Calculated properties

The (100) surface of Ce2Pd2Pb (space group P4/mbm) (3.9 Å film) was studied in HSEsol, where its computed E_gap equals 0.00 eV.
The (110) face of intermetallic Pt3Zn2 (space group P4/mmm) (7.9 Å thick) was studied in DFT-LDA, where its computed E_gap equals 0.00 eV.
the potassium silver nickel bromide K2AgNiBr6 (space group R-3) was studied in DFT-LDA, where its computed E_gap equals 0.00 eV.
Within TASK, intermetallic CsNa2Bi (space group P-3m1) is found to have a computed E_gap of 1.64 eV.
The (100) face of ordered Cd0.2Hg0.8S0.2Se0.8 (space group I-4m2) (8.6 Å thick) was studied in HSE06 hybrid DFT, where its computed E_gap equals 1.46 eV.
Within r2SCAN meta-GGA, the (100) surface of Hf3RhCo2 (space group Cmmm) (9.0 Å film) is found to have a computed E_gap of 0.00 eV.
Within r2SCAN meta-GGA, a (10-10) film of Y3PTe2 (thickness ≈ 11 Å, indices referred to the ordered cell, Se substituted for the outermost Te) is found to have a computed E_gap of 0.00 eV.
The (010) face of barium vanadium tin fluoride BaVSn2F8 (space group P-1) (16.5 Å thick) was studied in HISS, where its computed E_gap equals 2.88 eV.
Within DFT-LDA, the (100) surface of Ta2PtPd4 (space group C2/m) (8.9 Å film) is found to have a computed E_gap of 0.00 eV.
Within DFT-LDA, a sheet of Hf2VS4Se2 (space group C2/m) (2L) is found to have a computed E_gap of 0.00 eV.
the strontium lanthanum oxide Sr2LaO3 (space group C2/m) was studied in DFT (PBEsol), where its computed E_gap equals 0.00 eV.
Within HSE06 hybrid DFT, Ti3Fe5RuSiGe2 (space group Cm) is found to have a computed E_gap of 1.65 eV.